Simulation summary

We ran optB86b-vdW on trigonal Al₇Ge₁₃Si₄Te₈ in P3m1, #156 and found that its mass density is 4.24 g cm⁻³, its decomposition energy ΔE_d (compound minus competing phases) is 95 meV per atom and its Fermi-level density of states is 0.09 per eV per atom.
We ran r²SCAN on tetragonal La₅CoS₄ in I4/m, #87 and found that its mass density is 5.62 g cm⁻³, its decomposition energy ΔE_d (compound minus competing phases) is 67 meV per atom, its atomisation energy per atom is 5.52 eV/atom and its Fermi-level density of states is 0.53 per eV per atom.
When orthorhombic Ti₄Nb₄C₄N₄H in Imm2, #44 (without spin polarization) is calculated with r²SCAN, the mass density is 6.53 g cm⁻³, the atomisation energy per atom is 6.68 eV/atom and the Fermi-level density of states is 0.371 per eV per atom.
When CsLuO2 in P63/mmc is calculated with r²SCAN, the mass density is 8.00 g cm⁻³, the decomposition energy ΔE_d (compound minus competing phases) is 5 meV per atom and the atomisation energy per atom is 5.54 eV/atom. Experiment gives CsLuO2 (phase not stated) a density of 7.8 g/cm³.
We ran r²SCAN on rhombohedral KPa₂ScP₄ in R3̄m, #166 and found that its mass density is 5.82 g cm⁻³, its decomposition energy ΔE_d (compound minus competing phases) is 42 meV per atom, its atomisation energy per atom is 5.18 eV/atom and its Fermi-level density of states is 0.50 per eV per atom.
When trigonal Zr₅CdP₄Te₂ in P3̄m1, #164 is calculated with r²SCAN, the mass density is 6.01 g cm⁻³, the decomposition energy ΔE_d (compound minus competing phases) is 84 meV per atom, the atomisation energy per atom is 5.21 eV/atom and the Fermi-level density of states is 0.39 per eV per atom.
When tetragonal NaLi₆CaCo₁₀Al₁₂ in P4mm, #99 is calculated with r²SCAN, the mass density is 3.59 g cm⁻³, the decomposition energy ΔE_d (compound minus competing phases) is 51 meV per atom, the atomisation energy per atom is 3.78 eV/atom and the Fermi-level density of states is 0.32 per eV per atom.
When orthorhombic Mo₂IrPt in Pmma, #51 is calculated with r²SCAN, the mass density is 16.11 g cm⁻³, the decomposition energy ΔE_d (compound minus competing phases) is -14 meV per atom, the atomisation energy per atom is 6.35 eV/atom and the Fermi-level density of states is 0.53 per eV per atom.